surface reaction SiH2N(C(CH3)(NCH3))(CH3)(ads) → SiHN(C(CH3)(NCH3))(CH3)(ads) + H(ads) on NiSi2(111) with Si termination
functional: RPBE//rev-vdW-DF2
remark: not checked against measurements
surface reaction energy ΔE, each adsorbate in its own cell: -0.03 eV

Si(100)(2×1)-H, one H atop each dimer atom, etch step (*O)2(*SiH)SiH + H(g) → (*O)2SiH2 + *SiH• (H• breaking the Si-Si dimer bond; O inserted in two of its back bonds), lateral cell area of 1.18 nm²
functional: rev-vdW-DF2//r²SCAN+rVV10
remark: not checked against measurements
reaction energy ΔEr from the isolated reactants to the product: -1.59 eV

loss of a C atom from CHC* to the Al-terminated Al3Ti(110) surface, leaving CH* + C*
functional: r²SCAN+rVV10//rev-vdW-DF2
remark: not checked against measurements
surface reaction energy ΔE, each adsorbate in its own cell: 0.35 eV

CH2CH* + O* → CH2C* + OH* on Ru(10-15)
functional: rev-vdW-DF2
remark: not checked against measurements
surface reaction energy ΔE, each adsorbate in its own cell: -0.25 eV